Calculations on an O atom (neighbours Ga at 1.85 Å (which has 4 O), Ga at 1.93 Å (5 O), In at 2.09 Å (4 O)) in glassy InGaZnO4 (defect-free, quenched sample 7, 1 eV broadening, energy scale calibrated to ZnO's measured peak) with r2SCAN with half a core hole (remark: not checked against measurements; a learned potential made the glass) yield a X-ray absorption cross-section σ at O K-edge peak 1 of 2 of 1.15 Mb and an absolute height of the 2nd of 2 peaks in the oxygen K-edge absorption spectrum of 0.45 Mb.